Within LDA on r2SCAN+rVV10 geometries, an isolated GaN(0001) slab of 6 cation planes built from the P6_3mc wurtzite phase (4 H⁺ on the negative surface balanced by as many OH⁻ on the positive surface, adsorbed in a 35 Å² (2×2) cell) (remark: not checked against measurements; the relaxation didn't fully converge; unsure, as the film's gap is nearly or fully closed in r2SCAN+rVV10; sensitive to the arrangement of H) is found to have a vacuum level difference between the polar faces (positive minus negative) of 2.27 eV. Within r2SCAN+rVV10, a Pca2_1 ZrO₂ (011) slab in vacuum (12 cation layers) (bulk P ∥ c, clean slab) (remark: not checked against measurements; it may have no barrier to the lower form; only metastable) is found to have a vacuum level difference between the polar faces (positive minus negative) of -2.31 eV.